Al0.1875Ga0.8125As0.625Sb0.375/Al0.125Ga0.875As0.5Sb0.5 on InP(001) by HSE06+SOC => valence-band edge of Al0.1875Ga0.8125As0.625Sb0.375 above that of Al0.125Ga0.875As0.5Sb0.5 -0.0452 eV, calculated energy gap of Al0.1875Ga0.8125As0.625Sb0.375 0.893 eV
TiO2(100) (P4_2/mnm) with an Ag2O(100) overlayer by r²SCAN+rVV10 with HSE06 band edges => valence-band edge of Ag2O above that of TiO2 1.00 eV, conduction-band edge of Ag2O above that of TiO2 -1.34 eV
Pm-3m SrTiO3(100) on Pmc21 AlInN2(100) [wurtzite (11-20)] by r²SCAN+rVV10 with HSE06 band edges => valence-band edge of SrTiO3 above that of AlInN2 -1.03 eV, conduction-band edge of SrTiO3 above that of AlInN2 -0.209 eV
cubic ZnS(110) with an InS(100) overlayer by r²SCAN+rVV10 with HSE06 band edges => valence-band edge of InS above that of ZnS -0.708 eV, conduction-band edge of InS above that of ZnS -2.22 eV
Fm-3m Al(111) on P-3m1 ZrSe2(0001) by r²SCAN+rVV10 => shortest nearest-neighbour distance across the interface 2.64 Å, interface dipole Δ -1.17 eV
P-3m1 SnS2(0001) on I-42d CuGaS2(101) by r²SCAN+rVV10 with HSE06 band edges => valence-band edge of SnS2 above that of CuGaS2 -1.33 eV, conduction-band edge of SnS2 above that of CuGaS2 -1.23 eV
CoAl on AlSb(001) by r2SCAN meta-GGA => interfacial energy γ 1.07 J m-2
Y4C5(010)/TiSi(210), coincidence cell 4 by r²SCAN+rVV10 => work of separation W_sep 2.26 J m-2, shortest nearest-neighbour distance across the interface 1.95 Å, interfacial contact potential -1.69 eV
SrHg(110)/MgAl2Se4(0001) interface by r²SCAN+rVV10 with HSE06 band edges (remark: this method failed a lab check: a barrier's change between two metals on one substrate) => n-type SBH -0.179 eV, p-type SBH 2.14 eV
F-43m CdS(111)B on R-3c Al2O3(0001), fit 2 by r²SCAN+rVV10 => work of separation W_sep 1.10 J m-2, shortest nearest-neighbour distance across the interface 2.19 Å, interface dipole Δ -0.723 eV
HfSe3(001) with a MgTiO3(01-12) overlayer by r²SCAN+rVV10 with HSE06 band edges => valence-band edge of MgTiO3 above that of HfSe3 -1.59 eV, conduction-band edge of MgTiO3 above that of HfSe3 2.85 eV
P63/mmc GaSe(0001) on P41212 TeO2(110) by r²SCAN+rVV10 with HSE06 band edges => valence-band edge of GaSe above that of TeO2 0.635 eV, conduction-band edge of GaSe above that of TeO2 -1.70 eV
P6/mmm CoSn(0001) on R-3m YOF(0001), fit 2 by r²SCAN+rVV10 with HSE06 band edges (remark: this method failed a lab check: a barrier's change between two metals on one substrate) => n-type SBH 3.33 eV, p-type SBH 3.33 eV
Cu(100)/K2PtS2(011), coincidence cell 2 by r²SCAN+rVV10 (remark: this method failed a lab check: work of separation) => work of separation W_sep 0.700 J m-2
P63/mmc Zr2InN(0001) on P6/mmm NdGa2(10-11) by r²SCAN+rVV10 => work of separation W_sep 3.11 J m-2, shortest nearest-neighbour distance across the interface 2.77 Å, interfacial contact potential 0.642 eV
LaInO3(100)/Ru(0001) interface by r²SCAN+rVV10 with HSE06 band edges => n-type SBH 1.48 eV
Fm-3m HfO2(110) on P213 RuGe(110) by r²SCAN+rVV10 => work of separation W_sep 1.34 J m-2, shortest nearest-neighbour distance across the interface 1.84 Å, interface dipole Δ -1.04 eV
Co2MnSi(110)/AlInN2(100) [wurtzite (11-20)] by r²SCAN+rVV10 => shortest nearest-neighbour distance across the interface 1.79 Å, interface dipole Δ 0.955 eV
Pm-3n W(110) on R-3m Bi(01-12) by r²SCAN+rVV10 => work of separation W_sep 2.56 J m-2, shortest nearest-neighbour distance across the interface 2.84 Å, interfacial contact potential 0.630 eV
BaCu2O2(100)/Ag2SO4(001) by r²SCAN+rVV10 => work of separation W_sep 1.08 J m-2, shortest nearest-neighbour distance across the interface 1.91 Å, interface dipole Δ -1.96 eV
SnS/TiNBr heterobilayer by r²SCAN+rVV10 with HSE06 band edges (remark: unreliable, as it has next to no gap) => conduction-band edge of SnS above that of TiNBr 1.60 eV
cubic GeTe(110)/Sr3P2O8(01-12) by r²SCAN+rVV10 => work of separation W_sep 0.436 J m-2, shortest nearest-neighbour distance across the interface 1.97 Å, interface dipole Δ 1.31 eV
ZrB12(110)/Ba3MgNb2O9(11-20) by r²SCAN+rVV10 (remark: this method failed a lab check: work of separation) => work of separation W_sep 2.03 J m-2
Mo(100)/SrTe(100) by r²SCAN+rVV10 (remark: this method failed a lab check: work of separation) => work of separation W_sep 1.32 J m-2
orthorhombic rubidium hafnium sulfide (Rb2HfS3) in Pnma, No. 62 by r2SCAN meta-GGA => calculated E_gap 2.40 eV
YGe(001)/CaSb2O6(10-12) interface by r²SCAN+rVV10 with HSE06 band edges (remark: this method failed a lab check: a barrier's change between two metals on one substrate) => n-type SBH 0.110 eV, p-type SBH 4.69 eV
ZrIr3(110)/NaMgF3(001) by r²SCAN+rVV10 => shortest nearest-neighbour distance across the interface 2.14 Å, interface dipole Δ 0.354 eV
Pd(100)/SrGd2O4(001) by r²SCAN+rVV10 (remark: this method failed a lab check: work of separation) => work of separation W_sep 1.56 J m-2
AgTaO3/SrSnO3 on SrHf0.5Ge0.5O3(001) by a dielectric-dependent hybrid+SOC (remark: this method failed a lab check: barrier for electrons) => conduction-band edge of SrSnO3 above that of AgTaO3 0.0539 eV
junction between K0.5Na0.5Nb0.75Sb0.25O3 and CaSnO3 grown on BiAl0.25Sc0.75O3(001) by a dielectric-dependent hybrid+SOC => valence-band edge of K0.5Na0.5Nb0.75Sb0.25O3 above that of CaSnO3 0.675 eV, calculated energy gap of K0.5Na0.5Nb0.75Sb0.25O3 3.29 eV, calculated energy gap of CaSnO3 4.93 eV
chalcopyrite GaAlAs2 by r²SCAN+rVV10 => mean atomic volume 22.6 Å³/atom
I4/mmm In(101) on Im-3m K(110), fit 3 by r²SCAN+rVV10 => work of separation W_sep 0.720 J m-2, shortest nearest-neighbour distance across the interface 3.40 Å, interfacial contact potential 1.55 eV